Simulation summary

Crystal & Symmetry & System & Theory & Result \\
\hline
(11-20)-oriented Sc2CSe surface & R3m, No. 160 & t_film = 5.6 Å & PET-OMat-S (machine-learned potential) & surface energy 0.69 J/m2 \\
ordered Ba0.5Ca0.5ZnSn & Imm2, No. 44 & - & DFT-PBEsol & density of states within about 0.4 eV of the Fermi level 0.326 states/eV per atom \\
Al2Bi2BaO7 & R32, No. 155 & substitutional cadmium on the aluminum site (Cd_Al), x_Cd = 25% & DFT-HSE06 & lattice constant a 5.586 Å; lattice constant c 24.16 Å; mean distance from the doped site to its 4 nearest neighbours 2.168 Å; change in volume per atom 2.505 % \\
Mg6TeSe5 & C2/m, No. 12 & - & LAK & energy of mixing from MgSe and MgTe in the Fm-3m structure 21.59 meV/atom \\
FeNi5B6 & Amm2 & neutral Fe-on-Ni antisite (site 2 of 3), 36-atom cell & DFT-HSE06 & density of states within about 0.4 eV of the Fermi level 0.185 states/eV per atom; spin polarisation near the Fermi level 7.41 %; net spin moment of the cell 8.445 μB; largest spin moment on one atom 2.337 μB \\
CsPbI3 & Cmcm & neutral Pb vacancy, 30-atom cell & DFT-r2SCAN & mean outward shift of the defect site's first shell of neighbours 0.065 Å; largest shift of a host atom 0.304 Å \\
Au3BaSi & I4mm, No. 107 & - & HISS & density of states within about 0.4 eV of the Fermi level 0.329 states/eV per atom \\
(11-20)-oriented IrLiRb2H6 surface & P-3m1, No. 164 & t_film = 5.9 Å & DFT-HSE06 & ionization energy 4.65 eV \\